When a neutral Nb vacancy (next to 8 Nb) in Nb3Rh in P4/mmm (32-atom cell) is calculated with DFT-PBEsol, the mean density of states in a window of roughly ±0.4 eV centred on E_F is 0.936 states/eV per atom.

When the (010) surface of BaCaCdPAs in Cmc21 (8.6 Å film) is calculated with HSE12s, the electron affinity χ is 1.50 eV.

We ran DFT-r2SCAN on Zn incorporated on the Ag sublattice (ZnAg) (3-fold site) in Ag3Ca2O6Ru in #12 (1 in 9) (remark: not the ground state) and found that its length of lattice vector a is 5.743 Å, its b-axis length is 10.02 Å, its unit-cell parameter c is 6.467 Å, its average of the 2 shortest interatomic distances from the doping site is 1.827 Å and its atomic volume change ΔΩ/Ω_0 is -0.598 %.

When rubidium metavanadate (010) in #57 (22.6 Å film) is calculated with mBEEF, the electron affinity χ is 3.49 eV.

When OsTa in #15 is calculated with DFT-r2SCAN, the mean density of states in a window of roughly ±0.4 eV centred on E_F is 0.565 states/eV per atom.

We ran DFT-HSE06 on CrIr5V4 (101) in #123 (10.7 Å film) and found that its calculated VBM–CBM gap is 0.00 eV.

We ran DFT-r2SCAN on PtSO4 in Cmcm and found that its cell volume per atom is 11.6 Å^3/atom.

We ran DFT-PBEsol on AsAuCa (11-20) in #186 (8.8 Å film) and found that its E_vac − E_VBM is 4.24 eV.

We ran GAM on the (110) surface of Fr2KAlCl6 in Fm-3m (7.5 Å film) (remark: doubtful: it includes the strain energy of another functional's geometry) and found that its surface energy per unit area is 0.22 J/m².

When a neutral interstitial B atom (B_i) in Ni6S2Si in #107 (36-atom cell, from the pure elements) is calculated with DFT-PBEsol, the energy of formation is 0.38 eV.

We ran DFT-HSE06 on ordered AlP0.4As0.6 (100) in #5 (4.4 Å film) and found that its surface energy per unit area is 1.60 J/m².

We ran DFT-r2SCAN on CrTa5 (100) in #65 (9.2 Å film) and found that its work function Φ is 4.78 eV.

We ran DFT-PBEsol on a neutral missing Cl atom (VCl) in ClFr2H in #166 (28-atom cell) (remark: doubtful: the moment doesn't fit the electron count, so bands are partly filled on this k-mesh) and found that its calculated max. energy gap near E_F is 1.969 eV and its calculated highest occupied to lowest unoccupied eigenvalue gap is 0.000 eV.

When MgPd4Sn2Y (11-20) in #166 (9.2 Å film) is calculated with PET-OMAD-S (machine-learned potential), the surface energy per unit area is 0.97 J/m².

When a neutral Ag interstitial in AgCu2BiF8 in I422 (24-atom cell) is calculated with DFT-r2SCAN, the total spin magnetic moment of the cell is 3 μB and the max. atomic spin moment m_s is 0.606 μB.

When neutral interstitial Bi (Bi_i) in Bi2InTe4 in #166 (28-atom cell) is calculated with HSE06+D3(BJ), the mean density of states in a window of roughly ±0.4 eV centred on E_F is 0.217 states/eV per atom.